Calculations on a neutral Cd vacancy (site 6 of 6) in Cd3HgS4 (P1) (32-atom cell, from the pure elements) with PET-OMat-S (machine-learned potential) yield a ΔEf of 3.74 eV.
Calculations on MnAuAg (No. 107) with r2SCAN meta-GGA (remark: doubtful: it includes the strain energy of another functional's geometry) yield a formation energy of -0.17 eV/atom.
Calculations on the (010) surface of Y2Rh2Zn (Immm) (8.7 Å film) with DFT (PBEsol) yield a surface formation energy of 1.64 J/m².
Calculations on a Cu-on-Fe substitution (site 1 of 4) in ScTi3Fe8 (No. 160) (1 out of 24) with r2SCAN meta-GGA (remark: doubtful) yield a substitutional energy of 0.70 eV.
Calculations on Ba3Ti2PbO9 (P-3m1) with AM05 yield a calculated maximum gap around the Fermi energy of 2.091 eV and a calculated HOMO-LUMO gap of 2.091 eV.
Calculations on a neutral Fe-on-Ga antisite defect (next to 1 Fe, 1 Ga and 2 Ir) in Y2FeIrGa4 (No. 38) (32 atoms per supercell, pure elements as reference) with r²SCAN+rVV10 (remark: not the ground state; doubtful: it includes the strain energy of another functional's geometry) yield a ΔEf of 1.29 eV.
With r²SCAN+rVV10, we obtain for FeAg3F7 (No. 65) (remark: not the ground state) an average DOS within approximately ±0.4 eV of the Fermi level of 0.357 states/eV per atom, a spin polarisation near the Fermi level of 56.97 % and a maximum atom-resolved spin moment of 4.128 μB.
Calculations on a (010)-oriented surface of Pb4Cd2S3Se3 (No. 12) (d_slab = 6.2 Å) with DFT-LDA yield an E_vac − EF of 4.44 eV.